Simulation summary

Formula  Symmetry  System  Theory  Remark  Result
gas-phase reaction SiCl(CH3)3 + cyclo[OSiH2OSiH2OSiH2] → Si(CH3)3(OSiH2OSiH2OSiH2Cl)  -  second reactant: a molecular model of a siloxane ring of three Si; surface modeled: silica  PBE0-D3(BJ)//ωB97X-D3(BJ)  not checked against measurements; part of the path wasn't followed, so the barrier may be higher  activation enthalpy at 298 K (from separated reactants, singlet path) 137.8 kJ/mol
zinc indium gallium oxide (ZnInGaO4)  R3m, No. 160  iron dopant on a zinc site (Fe_Zn), ordered configuration, +2 charge state, 4 unpaired spins  PBEsol  its small supercell probably lowers the symmetry  distance from Fe to O (the nearest O) 1.79 Å; stretching force constant between Fe and O (the nearest O) 12.9 eV/Å²; distance from Fe to O (the 2nd to 3rd nearest O) 1.88 Å; stretching force constant between Fe and O (the 2nd to 3rd nearest O) 6.7 eV/Å²; distance from Fe to O (the 4th nearest O) 1.90 Å; stretching force constant between Fe and O (the 4th nearest O) 5.8 eV/Å²
free-standing (112)-oriented anatase TiO2 film (I41/amd, 6 cation layers thick)  -  H2O uptake: 1 per 29 Å² per face  HSE06 on r2SCAN+rVV10 geometries  the same calculation in r2SCAN+rVV10 missed its lab check  surface energy (mean of both faces, relative to the crystal and free H2O at 0 K) 0.3 J/m²; energy change from the bare film (per H2O taken up, negative if favorable) -1.059 eV
C  Fd-3m, No. 227  intrinsic SF on (111), stretched by 3% perpendicular to the plane, with the work term for that constant stress included  r2SCAN  not checked against measurements  fault energy 118 mJ/m²